Simulation summary

CsPd3 (R-3) / r2SCAN / G: 11 GPa / Young modulus: 30 GPa
TiPt5Cu4 (Cmmm) / r2SCAN / G: 86 GPa / Young modulus: 228 GPa